Calculated properties

We ran LDA on r2SCAN+rVV10 geometries on a free-standing (011) film of 4 cation layers cut from polar orthorhombic (Pmn21) HfO2 (indexed on a 3.4 × 5.1 × 3.8 Å cell, bare, faces named by its polarization as cut) (remark: not checked against measurements) and found that its parent-crystal ΔE vs. bulk monoclinic (P21/c) is 101.0 meV per cation. When a Pca2_1 ZrO₂ (011) slab in vacuum (5 cation layers) (polar axis c, bare) is calculated with PBEsol on r2SCAN+rVV10 geometries (remark: not checked against measurements), the parent-crystal ΔE vs. bulk monoclinic (P21/c) is 52.3 meV per cation.